Calculated properties

## 2H-MoSe2 [P63/mmc], Mn on Mo's site
r2SCAN+rVV10 with HSE06 band edges results
remark: less sure for a partly filled d or f shell; a charge may not be stable; this method missed its lab check
transition level above valence band (-1/-2): 1.30 eV
transition level below conduction band (-1/-2): 0.09 eV

## orthorhombic tritantalum pentanitride, Au_i
r2SCAN with HSE06 band edges results
remark: a lower state may be missing; spin-orbit coupling matters here, and is left out; less sure for a partly filled d or f shell
transition level above valence band (+3/+1): 0.68 eV
transition level below conduction band (+3/+1): 1.59 eV

## 4H-carborundum, Sc_Si–C_i, energetically preferred configuration in each charge state
DD-r2SCAN results
remark: not checked against measurements
transition level above valence band (0/-1): 2.22 eV
pressure coefficient of the transition level's height above the valence band (0/-1): 1 meV/GPa
pressure coefficient of the transition level's depth below the conduction band (0/-1): 2 meV/GPa

## MgO [Fm-3m], Rh on Mg's site, net spin 0 μB at charge +1 and 1 μB at charge 0
DD-r2SCAN results
transition level above valence band (+1/0): 4.58 eV
transition level below conduction band (+1/0): 4.05 eV

## alpha-quartz silicon(IV) oxide [P3_221], Ge_Si–S_O, energetically preferred configuration in each charge state
r²SCAN results
remark: not checked against measurements
transition level above valence band (+1/0): 0.60 eV
pressure coefficient of the transition level's height above the valence band (+1/0): 62 meV/GPa
pressure coefficient of the transition level's depth below the conduction band (+1/0): 31 meV/GPa

## alpha-Al2O3 [R-3c], Ca on Al's site next to Ca on Al's site, in its lowest form at each charge
HSE results
remark: not checked against measurements
transition level above valence band (0/-1): 1.49 eV
pressure coefficient of the transition level's height above the valence band (0/-1): -8 meV/GPa
pressure coefficient of the transition level's depth below the conduction band (0/-1): 60 meV/GPa

## bixbyite In2O3 [Ia-3], Mg on In's site, on the In site with 6 O neighbours at a mean 2.19 Å, net spin 2 μB at charge +1 and 1 μB at charge 0
HSE results
remark: the same atoms are lower as another defect; the host itself traps this carrier about as well
transition level above valence band (+1/0): 0.36 eV
transition level below conduction band (+1/0): 2.25 eV

## an extra Ir atom in amorphous Ta3N5, mean over cells' lowest sites
PBEsol on r2SCAN geometries results
remark: not checked against measurements; a learned potential made the glass; charge or spin leaves the guest in some cells; this method may prefer other sites; a charge between them is left out, as it didn't stay on the guest
transition level above valence band (+1/-1): 1.20 eV